Calculated properties

When Ti5FeCo6 in Immm is calculated with r²SCAN, the modulus of elasticity in shear is 94.8 GPa, the modulus of elasticity is 239 GPa, the Poisson ratio (ν) is 0.26, the crystal density is 6.90 g cm⁻³, the inverse volume compressibility is 167 GPa and the Ranganathan–Ostoja-Starzewski anisotropy index is 0.04.